DFT results

compound  theory  remark  log10 k at 100 °C (high-pressure limit, k in cm³ molecule⁻¹ s⁻¹)  log10 k at 200 °C (high-pressure limit, k in cm³ molecule⁻¹ s⁻¹)  log10 k at 300 °C (high-pressure limit, k in cm³ molecule⁻¹ s⁻¹)  log10 k at 400 °C (high-pressure limit, k in cm³ molecule⁻¹ s⁻¹)
gas-phase silylation reaction AlH(CH₃)₂ + Si₂H₆ → AlH(SiH₃)(CH₃) + SiH₃CH₃  transition-state theory with Eckart tunneling on ωB97M-V//ωB97X-D3(BJ)  not checked against measurements  -34.2  -30.1  -27.5  -25.5